Simulation summary

Ti$_3$V$_2$As$_3$ (No. 193) was studied in r2SCAN+rVV10, where its bulk modulus equals 155 GPa.
CoNiBeSi (No. 129) was studied in r2SCAN, where its bulk modulus equals 222 GPa.
lead sesquioxide (No. 161) was studied in r2SCAN+rVV10, where its bulk modulus equals 103 GPa.
TiV$_2$C$_2$ (No. 166) was studied in r2SCAN, where its bulk modulus equals 237 GPa.
cadmium tin arsenide (No. 10) was studied in r2SCAN+rVV10, where its bulk modulus equals 28 GPa.
Zn$_2$Be$_3$Te$_5$ (No. 36) was studied in r2SCAN, where its bulk modulus equals 55 GPa.
tantalum monosulfide (No. 187) was studied in PBEsol, where its bulk modulus equals 217 GPa.
PdPtIn$_2$ (No. 164) was studied in r2SCAN, where its bulk modulus equals 127 GPa.
RhCu$_{12}$Ga$_3$ (No. 123) was studied in r2SCAN, where its bulk modulus equals 161 GPa.
Within r2SCAN, Y$_2$MnOs$_3$ (No. 194) is found to have a bulk modulus of 172 GPa.
cubic perovskite BaNbO$_3$ (No. 221) was studied in r2SCAN+rVV10, where its bulk modulus equals 190 GPa.
CsKGa2O(BO3)2 (C2221) was studied in r2SCAN, where its bulk modulus equals 30 GPa.